Calculated properties

Crystal, Case, Method, Remark, Result
second transition state (TS2) of H3O⁺-assisted hydrolytic cleavage of the Si–N bond in the Si3N4 cluster model SiF3–N(SiH3)2 in water, "2 further explicit waters, etchant at 1 mol/L, associative path; at this point: H transfer", B3LYP-D4/C-PCM, -, internuclear distance of the scissile Si–N bond to the leaving group 1.782 Å; imaginary frequency (absolute value) 1018 cm⁻¹
amorphous In-Ga-Zn oxide (In:Ga:Zn = 2:3:1), "O atom (bonded to 1 In, 1 Ga and 1 Zn; 3.26 Å from the defect) at interstitial H (charge +1; as a hydroxyl; nearest metals Ga at 2.5 Å, In at 2.7 Å, In at 2.9 Å, Zn at 3.1 Å and Ga at 3.1 Å)", DFT-r2SCAN, such values missed their lab check; a learned potential made the glass, ¹⁷O quadrupole coupling C_Q (eQV_zz/h) 4.46 MHz; η_Q 0.41